Computed values

Task: estimate the PBEsol on HSE06 geometries result for a pair made of O on the N site and Hf on the Al site in wurtzite AlN (charge +1, spin 1/2, about C1 symmetry, nucleus: Al with 4 N at 1.88 to 1.90 Å, 5.28 Å from the atom with the most spin) (remark: the isotropic part lacks core polarization).
Answer: isotropic hyperfine parameter a for ²⁷Al 35.3 MHz and ²⁷Al anisotropic hyperfine constant b (A∥ = a + 2b) 1.44 MHz

Task: estimate the DD-PBE0 on HSE06 geometries result for Ga on Al's site next to Ge on Al's site in alpha-Al2O3 (R-3c) (charge 0, spin 1/2, about C3 symmetry, nucleus: Al with 6 O at 1.84 to 1.98 Å, 2.85 Å from the atom with the most spin, mean of 3 alike) (remark: this charge is never the stable one; the isotropic part lacks core polarization).
Answer: isotropic hyperfine parameter a for ²⁷Al -4.48 MHz and ²⁷Al anisotropic hyperfine constant b (A∥ = a + 2b) 0.47 MHz